DFT results

compound & symmetry & system & method & remark & surface formation energy [J m-2] \\
\hline
NiCo2Fe3 & No. 99 & (110) surface plane, 3.5 Å film & PET-OMat-S (machine-learned potential) & - & 2.41 \\
Hg3S2Se & No. 36 & (010) surface plane, 10.9 Å film & DFT-LDA & doubtful: it includes the strain energy of another functional's geometry & 0.31 \\